Simulation summary

Cs$_2$Sr$_2$STe$_2$ in C2/m, #12 by DFT (PBEsol) => V/N 44.7 Å^3/atom
CoPtNi$_3$Al$_3$ in P4mm, #99 by MACE-MPA-0 (machine-learned potential) => G$_{VRH}$ 69.37 GPa, Hill Young's modulus E$_H$ 184.5 GPa, second-order elastic constant C$_{11}$ 220.8 GPa, second-order elastic constant C$_{12}$ 153.4 GPa, second-order elastic constant C$_{13}$ 163.4 GPa, second-order elastic constant C$_{33}$ 224.6 GPa
AgAu$_2$PSe$_4$ in I$\bar{4}$2m, #121 by DFT (LDA) => computed energy band gap 0.00 eV
Rb$_3$VSeTe$_3$ in R3m, #160 by TASK => computed energy band gap 1.30 eV
BePbN$_2$ in I$\bar{4}$2d, #122 by RPA@r2SCAN => ΔE$_f$ 0.08 eV atom⁻¹
BaSn$_2$ in P6/mmm, #191 by PBEsol+SOC (remark: doubtful) => Fermi velocity averaged over the Fermi surface 5.347 10⁵ m/s
W2PdPtNi2 in P4mm by vdW-DF-cx => computed energy band gap 0.00 eV
La6IrO12 in R-3, +3% biaxial strain in the (0001) plane by revPBE0 => E$_{onset}$ (α = 10 μm⁻¹) 3.432 eV, optical reflectance for 589 nm light 13.86 %, optical constant n at 589 nm 2.186, optical extinction coefficient at a wavelength of 589 nm 0.000, optical constant n at 193 nm 2.459, optical extinction coefficient at a wavelength of 193 nm 0.166
CI$_3$F in Pnma, #62, at 4.5 GPa by r2SCAN0 => computed energy band gap 3.43 eV
epsilon-tellurium tetraiodide, -2.4% biaxial strain in the (001) plane by rev-vdW-DF2 => electron effective mass 0.91 mₑ
Ir$_3$CuAl$_3$ in R3m, #160, -2.4% biaxial strain in the (10-10) plane by MACE-MPA-0 (machine-learned potential) => strain energy 16.84 meV per atom, ⟨σ$_∥$⟩ (tension positive) -8.285 GPa
W$_2$MoS$_2$Se$_2$Te$_2$ in P3m1, #156, -3% biaxial strain in the (0001) plane by rev-vdW-DF2 => V/N 20.7 Å^3/atom
CdSn$_2$O$_3$ in P4mm, #99 by MACE-MPA-0 (machine-learned potential) (remark: doubtful: it includes the strain energy of another functional's geometry) => ΔE$_f$ -1.21 eV atom⁻¹
Cd3SbBr3 in Pm-3m by DFT (PBEsol) => isotropic Poisson ratio (VRH) 0.327, polycrystalline longitudinal sound velocity 3.450 km s⁻¹, polycrystalline shear wave velocity 1.748 km s⁻¹, Θ$_D$ (elastic) 193.1 K
V$_5$W$_2$ in R$\bar{3}$m, #166 by DFT (r2SCAN) => DOS within ~0.2 eV of E$_F$ 1.177 states/eV per atom, G$_{VRH}$ 54.04 GPa, Hill Young's modulus E$_H$ 150.1 GPa, second-order elastic constant C$_{11}$ 301.4 GPa, second-order elastic constant C$_{12}$ 179.6 GPa, second-order elastic constant C$_{13}$ 190.0 GPa
ZrIr$_6$Al in P4/mmm, #123 by hybrid DFT (HSE06) => DOS within ~0.2 eV of E$_F$ 0.570 states/eV per atom, G$_{VRH}$ 153.2 GPa, Hill Young's modulus E$_H$ 393.8 GPa, second-order elastic constant C$_{11}$ 436.7 GPa, second-order elastic constant C$_{12}$ 231.8 GPa, second-order elastic constant C$_{13}$ 244.1 GPa
Co4VGe in Pmc21 by DFT (r2SCAN) (remark: doubtful: it includes the strain energy of another functional's geometry) => ΔE$_f$ -0.04 eV atom⁻¹
L12 FePt$_3$, +1.6% uniaxial strain along [111] by SCAN (remark: not the ground state) => DOS within ~0.2 eV of E$_F$ 0.812 states/eV per atom, Fermi velocity averaged over the Fermi surface 4.128 10⁵ m/s, spin polarisation in the vicinity of the Fermi level -19.41 %, largest atomic spin magnetic moment 3.552 μB [observed: unstrained FePt3 (Cu3Au type, Pm-3m): ordered moment 3.3 μB (for Fe, 0 K, saturation moment)]
Cd3Zn3SeTe5 in P2/m, at 6 GPa by DFT (PBEsol) => DOS within ~0.4 eV of E$_F$ 0.358 states/eV per atom
TaMoCo$_4$Al$_2$ in P4/mmm, #123 by PBEsol+DMFT => largest long-lived d-shell local moment in the paramagnetic state 0.570 μB, largest instantaneous d-shell magnetic moment 1.761 μB, effective mass enhancement 1.954
Pd$_4$In in Imma, #74 by DFT (LDA) => DOS within ~0.2 eV of E$_F$ 0.767 states/eV per atom
ordered MnSn$_{0.5}$Ge$_{0.5}$ in I4mm, #107, +3% biaxial strain in the (001) plane by HISS => V/N 15.4 Å^3/atom
Si$_3$Ta$_2$C$_2$N$_3$ in R3m, #160, at 16 GPa by r2SCAN+rVV10 => DOS within ~0.2 eV of E$_F$ 0.172 states/eV per atom
ordered Hf$_{2.5}$Zr$_{0.5}$S in C2, #5 by SevenNet-0 (machine-learned potential) => ΔE$_f$ -0.65 eV atom⁻¹
Cd4SnS4Te in R3m by DFT (PBEsol) (remark: doubtful) => DOS within ~0.2 eV of E$_F$ 0.142 states/eV per atom
InGeS3 in C2/m by PBEsol+D3(BJ) => computed E$_g$ (direct) 0.896 eV
LaZrAgN in Cmcm by PET-MAD-S 1.6 (machine-learned potential) => lowest zone-center optical phonon frequency (negative if imaginary) 57.14 cm⁻¹
MnRuI$_6$ in C2/m, #12 by r2SCAN+rVV10 => DOS within ~0.2 eV of E$_F$ 0.500 states/eV per atom, spin polarisation in the vicinity of the Fermi level -6.34 %, largest atomic spin magnetic moment 4.327 μB
Tl$_2$PbZn$_2$S$_4$ in C2/m, #12 by SevenNet-l3i5 (machine-learned potential) => lowest zone-center optical phonon frequency (negative if imaginary) 16.95 cm⁻¹
K$_2$SnSeTe in P2$_1$/m, #11, +2.25% uniaxial strain along [010] by DFT (PBEsol) => strain energy 1.818 meV per atom, uniaxial normal stress (compression negative) 0.723 GPa
K$_2$BaMnV$_2$O$_8$ in P$\bar{3}$m1, #164, +1% biaxial strain in the (11-20) plane by PBEsol+U => largest atomic spin magnetic moment 4.584 μB
SnHg$_3$S$_4$ in P$\bar{4}$3m, #215, +2% biaxial strain in the (001) plane by DFT (PBEsol) => computed energy band gap 0.19 eV